Calculations on C16H6S6 in #15 (under 1.5 GPa pressure) with HSE06+D3(BJ) yield an electron effective mass of 2.39 m_0.
Calculations on BaAl2ZrO6 in #155 (under 12 GPa pressure) with r²SCAN yield an electron effective mass of 1.46 m_0.
Calculations on Al6Te2Se3S in P3m1 with rev-vdW-DF2 yield an electron effective mass of 0.41 m_0.
With r²SCAN+D3(BJ)+SOC, we obtain for changchengite (IrBiS) (-3.6% strain along the [001] axis, no transverse cell relaxation) an electron effective mass of 0.39 m_0.
Calculations on Pb2CdSn3S6 in #12 with LDA (remark: doubtful: the gap is so narrow that the bands may be inverted) yield an electron effective mass of 0.15 m_0.
With r²SCAN+D3(BJ), we obtain for Xe in #194 an electron effective mass of 0.40 m_0.
Calculations on SrCaSnPbTe4 in #10 ([010] axis strained uniaxially by +1%) with r²SCAN yield an electron effective mass of 0.22 m_0.
With rev-vdW-DF2, we obtain for VNO5 in #129 an electron effective mass of 1.77 m_0.
With GGA-PBEsol, we obtain for Pb2SnSiP4 in I-4 (remark: doubtful: the gap is so narrow that the bands may be inverted) an electron effective mass of 0.20 m_0.
Calculations on C6H8N2O2 in #14 with r²SCAN+rVV10 yield an electron effective mass of 2.54 m_0.
With mTASK, we obtain for NaLi2Rh3S6 in #148 ([0001] axis strained uniaxially by -0.8%) an electron effective mass of 0.67 m_0.
Calculations on Sn4Hg2S3Te3 in Pm (at 1 GPa) with r²SCAN yield an electron effective mass of 0.18 m_0.
With GLLB-SC, we obtain for NaBrF2 in #166 (under 5 GPa pressure) (remark: doubtful: the differences between the cells may be largely numerical noise or rounding) an electron effective mass of 1.21 m_0.
Calculations on YScCu2O2Se2 in P4mm with SCAN+rVV10 yield an electron effective mass of 2.05 m_0.
With GGA-PBEsol, we obtain for MgZn4SeTe4 in #160 an electron effective mass of 0.11 m_0.
With HSE06, we obtain for InAl4As4Sb in #160 ((0001)-plane biaxial strain: -1%) (remark: doubtful) an electron effective mass of 0.11 m_0.
Calculations on CuFeBr2I2 in P1 (+2% biaxial strain in the (001) plane, other dimensions held) with r²SCAN+rVV10 yield an electron effective mass of 4.91 m_0.
With HISS, we obtain for LiNb13O33 in #12 an electron effective mass of 0.86 m_0.
Calculations on C4H4N8 in P21/c with BEEF-vdW yield an electron effective mass of 1.98 m_0.
With GLLB-SC, we obtain for Sn2Mg2SSe3 in #156 an electron effective mass of 0.56 m_0.
With revTPSS, we obtain for SeOCl2 in Pca21 an electron effective mass of 2.00 m_0.
Calculations on orthorhombic tridymite (SiO2) in C2221 (+2% uniaxial strain along [100]) with r²SCAN yield an electron effective mass of 0.56 m_0. As measured, SiO2 (amorphous) has an electron mass of 0.5 m_e (film, tunnelling effective mass, thermally grown thin oxide, Fowler-Nordheim tunnelling).
With r²SCAN, we obtain for FeBiTe in #14 (with the lattice vectors of FeSbTe) (remark: doubtful) an electron effective mass of 2.17 m_0.
With mBJ, we obtain for C2H6Zn in #14 (under 2 GPa pressure) an electron effective mass of 1.65 m_0.